First-principles data

With PW6B95-D3(BJ)//ωB97X-D3(BJ), we obtain for the gas-phase abstraction Cu(P(CH3)3)(acac) + CH3 → Cu(P(CH2)(CH3)2)(acac) + CH4 (acac: acetylacetonate) (remark: the same calculation in ωB97M-V missed its lab check on transition metals' reaction enthalpies) a ΔHr(T = 298 K) of -36.0 kJ mol⁻¹.

With PBEsol, we obtain for perovskite BaZrO3 with 1 Si for Zr in 8 formula units (stress-free, space group P1, pseudocubic axes a ≤ b ≤ c) (remark: not checked against measurements; functionals disagree on how polar it is; its symmetry isn't settled; includes local shifts around the defects) a polar displacement parallel to a averaged over zirconium sites of 0.018 Å, a mean Zr polar displacement along the b axis of 0.019 Å and a mean Zr polar displacement ⟨uc⟩ of 0.021 Å.

With r2SCAN, we obtain for an O atom (neighbours Ga at 1.84 Å (which has 4 O), Ga at 1.89 Å (4 O), Ga at 1.94 Å (4 O); 2.73 Å from the defect) at an O vacancy (charge +1; the missing O was bonded to 2 Ga and 1 Zn; nearest metals Ga at 1.7 Å, Zn at 1.7 Å, Ga at 2.9 Å, Ga at 3.1 Å and Ga at 3.3 Å) in amorphous oxide with a metal composition of In:Ga:Zn = 1:4:1 (remark: a learned potential made the glass; this form is never the stable one in HSE06) a Ns↑ − Ns↓ in the atom's PAW sphere of 0.007 electrons and a np↑ − np↓ within the atomic PAW sphere of 0.040 electrons.

With optB88-vdW//rev-vdW-DF2, we obtain for CH3CO on Al-terminated NiAl(100) (remark: the same calculation in rev-vdW-DF2 missed its lab check) an E_form (ref. CH4(g), H2O(g), H2(g)) of 0.11 eV.

With RPBE//rev-vdW-DF2, we obtain for CH2N(a) → CH2(a) + N(a) on the Al-terminated (10-11) face of Ni2Al3 (remark: a structure isn't fully relaxed) an activation energy from the adsorbed reactant of 1.05 eV.

Calculations on C2H6/chlorinated rutile-TiO2(110) (Cl_t 2.6 nm⁻², Cl_br 2.6 nm⁻²) (intact molecule, surface coverage 0.87 nm^-2) with r2SCAN+rVV10 yield a closest bonding distance of adsorbate H to surface Ti of 2.39 Å, a largest adsorption-induced change in C-H bond length of 0.011 Å and a largest Δd(C-C) on adsorption of -0.006 Å.

With r2SCAN+rVV10, we obtain for the etch step H2O2(g) → H2O (near the surface, with no covalent bond to it) + O (on the site's neighbour Si and a further Si), with the surface's Si-Si and As-Si parted (the first reaction of H2O2 near the Si-Si back bond of (*Si)2(*SiH)SiH; doped with As; As in place of a subsurface Si, two bonds from the site) on (2×1) Si(100) with one hydrogen atom chemisorbed on each atom of the surface dimers (1.18 nm² surface cell) (remark: a state is metallic, and so sensitive to the k-mesh; for very heavy doping, and the dopant's effect is uncertain by about 0.1 eV) a ΔZPE_rxn (separated reactants → product) of 0.01 eV.

With optB88-vdW//rev-vdW-DF2, we obtain for the reaction Al(N(CH3)2)(acac)* → Al(N(CH3)2)* + acac* on Al/Ru-terminated RuAl(110) (acac: acetylacetonate) (remark: the same calculation in rev-vdW-DF2 missed its lab check; DFT didn't follow the whole path) an activation energy from the adsorbed reactant of 1.18 eV.

Calculations on an Y-for-Ti substitution in orthorhombic titanium disilicide (Cmcm) with r2SCAN yield an Y Bader charge of 1.33 e, a local magnetic moment on Y of 0 μ_B, a V_rel of 15.0 Å³, a minimum Y-Si distance of 2.68 Å and a minimum Y-Ti distance of 3.30 Å.

Calculations on the reaction HCl* → Cl* + H* on Si-terminated MnP-type RhSi(011) (axes b < a < c) precovered with 15.2 F per nm² (1.58 nm² cell) with RPBE//rev-vdW-DF2 (remark: the layer has a lower arrangement that the search missed; the surface itself rearranges; the layer rearranges into a lower form than its reference; may include a further rebuilding of the surface; the layer is metastable; only an estimate, as no saddle converged; a reactant or product has no intact minimum) yield an ETS − E(gas-phase reactant) of 1.11 eV and an ETS(covered) − ETS(clean), both relative to the gas phase of 0.97 eV.

With binary-encounter-Bethe (BEB) theory on G0W0 levels//ωB97X-D3(BJ), we obtain for gaseous AlH2(OtBu) (name: (tert-butoxo)dihydridoaluminium) (remark: this method missed its lab check) a maximum of the total ionization cross section σ_ion(E) for electron collisions of 16.9 Å².

Calculations on the silylation channel of the gas-phase MoOCl3 + SiH2Cl2 reaction leading to MoO(SiHCl2)Cl2 + HCl with PW6B95-D3(BJ)//ωB97X-D3(BJ) (remark: not checked against measurements) yield an activation enthalpy at 298 K relative to the separated reactants on the doublet surface of 105.4 kJ mol⁻¹.

Calculations on an Os-for-Ti substitution in tetragonal strontium titanate (charge 0, spin 1, about C1 symmetry, nucleus: Os with 6 O at 1.93 to 2.00 Å, part of the defect and with the most spin) with PBEsol on HSE06 geometries (remark: transition-metal guests' couplings missed their lab check; some of the distortion may be the host's own; the orbital term is left out, and may be large; the isotropic part lacks core polarization) yield a ¹⁸⁹Os anisotropic hyperfine parameter b (A∥ = a + 2b) of 31.5 MHz.

Calculations on a surface Si atom (bonded to 3 N, and to O of the adsorbate; 0.3 Å above the adsorbate-free surface's top heavy atom; one of 2 alike) beside reacted acetic acid (split into C2H3O2 (on Si) and H (on N)) on clean β-Si3N4(10-10) surface (surface concentration Γ = 0.76 nm⁻²) with r2SCAN on r2SCAN+rVV10 geometries (remark: other products may be lower) yield a ground-state partial charge on Si from Bader analysis of 3.11 e, a net Bader charge of the core-ionized silicon atom, core-hole charge included of 3.14 e and a range of initial-state Si 2p3/2 core-level shifts among like atoms (max − min) of 0.10 eV.

With PBEsol, we obtain for the band of the rock of CH3 bonded to Si (mixed with the antisymmetric Si-C stretch of CH3 bonded to Si; the lower in wavenumber of 2 such; 2 modes per cell) at the reacting site after the step O-H* + SiMe3(NMe2) → O-SiMe3* + HNMe2 on hydroxylated (-111) face of monoclinic-phase HfO2 with singly coordinated OH at 2.3 nm⁻² and bridging OH at 2.3 nm⁻² (cell area 1.3 nm²) (remark: such values missed their lab check in r2SCAN+rVV10; the product may have lower forms) an intensity-weighted band centre (harmonic) of 724 1/cm.

With r2SCAN ΔSCF on r2SCAN+rVV10 geometries, we obtain for a Sn atom (bonded to 3 N, and to As of the surface) of intact adsorbed Sn(NMe2)4 on bare, unpassivated (110) GaAs (surface concentration Γ = 0.74 nm⁻²) (remark: its lab check passed, but had no case like this; partly dissociated, with a bond stretched by over 18%; its calibration, in a metal, may not carry over) a Sn 3d5/2 core ionization energy (relative to the vacuum level of the surface with no adsorbate, calibrated using one experimental peak) of 491.03 eV.